Calculated properties

| compound | space group | theory | average volume of rubidium atoms by Bader partitioning [Å3] | average volume of hydrogen atoms by Bader partitioning [Å3] | average volume of tellurium atoms by Bader partitioning [Å3] | average volume of chlorine atoms by Bader partitioning [Å3] |
|---|---|---|---|---|---|---|
| RbH2TeCl8 | P-1 | r2SCAN+rVV10 | 29.0 | 3.8 | 15.0 | 32.1 |